{"formula": "TaFe2Ni9", "sg": "P4/mmm, #123", "case": "neutral nickel vacancy (site 3 of 4), 48-atom cell", "xc": "DFT (PBEsol)", "mean outward relaxation of the nearest neighbours around the defect [Å]": -0.024, "maximum host-atom displacement [Å]": 0.037}
{"formula": "ordered InTe0.25Se0.375S0.375", "sg": "Pm, #6", "case": "neutral selenium-on-sulfur antisite defect (site 2 of 3), 32-atom cell", "xc": "r²SCAN+D3(BJ)", "mean outward relaxation of the nearest neighbours around the defect [Å]": 0.030, "maximum host-atom displacement [Å]": 0.064}